Formula, Symmetry, System, Theory, Remark, Result
Mg2CdZnO4, R-3m, "+3% uniaxial strain along [0001], other dimensions held", PBEsol, -, mean nearest-neighbour distance 2.171 Å; shortest center-to-vertex distance in the Mg coordination polyhedron 2.134 Å; longest Mg bond length in the first coordination shell 2.150 Å
LaTiNO2, I212121, -, SCAN0, -, calculated E_gap 3.2 eV
intermetallic WMoAl₂, "Pm, monoclinic", constrained to the WMoNi₂ lattice, LDA, -, density of states within about 0.2 eV of the Fermi energy 0.450 states/eV per atom
In₂AsSb, "R3m, rhombohedral", -, PBEsol, without LO-TO splitting, highest phonon wavenumber at q = 0 (without LO–TO splitting) 206 cm⁻¹
BiSb₃Ge₂O₁₀, "P1, triclinic", -, PBEsol, -, bulk modulus B_0 62 GPa
AgMn₂TlTe₄ (silver manganese thallium telluride), "I-42m, tetragonal", -, mBJ, -, net magnetic moment μ 0.0 μ_B/atom
RbAuSeTe₂, "C2/c, monoclinic", -, HSE06, -, E_form -0.5 eV atom⁻¹
Mg₃BAsO₃, "P6₃/mmc, hexagonal", -, PBEsol, without LO-TO splitting, highest phonon wavenumber at q = 0 (without LO–TO splitting) 1362 cm⁻¹